Simulation summary

At the r2SCAN+rVV10 level, the reaction Si-F + HF → Si-F + HF of one molecule with one Si-F bond in amorphous Si36F8O68 representing fluorosilicate glass (SiOF) with 7 at.% F (at one 1.58 Å bond picked as typical, with the attacked Si bonded to F at 1.58, O at 1.60, O at 1.60 and O at 1.61 Å, and the leaving F to 1 Si, with the molecule beside it, before it reacts) (remark: the glass is a bond-switching model) shows a distance from the attacked Si to the leaving F of 1.61 Å, a distance from the attacked Si to the molecule's F of 3.33 Å, a distance from the molecule's F to the transferred H of 0.94 Å and a distance from the leaving F to the transferred H of 1.76 Å.